First-principles data

Fe3TiSn2(PO4)6 (R3, #146), 119Sn Mössbauer spectrum; r2SCAN; average isomer shift relative to CaSnO3 or SnO2: 3.38 mm/s
La2Pd3InSn4 intermetallic (P-4m2, #115), 119Sn Mössbauer spectrum; r2SCAN; average isomer shift relative to CaSnO3 or SnO2: 1.78 mm/s
AgSn2(PO4)3 (R-3, #148), 119Sn Mössbauer spectrum; r2SCAN; average isomer shift relative to CaSnO3 or SnO2: -0.31 mm/s
La2AgSn8 intermetallic (P4/mmm, #123), 119Sn Mössbauer spectrum; r2SCAN; average isomer shift relative to CaSnO3 or SnO2: 2.57 mm/s